{"compound": "CuAu-ordered GaAlAs2", "space_group": "P-4m2", "system": "substitutional Co on the Ga site, chemically ordered alloy", "method": "DD-RSH-CAM", "Co–As nearest-neighbour bond length for charge 0 [angstrom]": 2.47, "cobalt displacement from the lattice site in the 0 charge state [angstrom]": 0.01, "Co–As nearest-neighbour bond length for charge -1 [angstrom]": 2.47, "cobalt displacement from the lattice site in the -1 charge state [angstrom]": 0.01}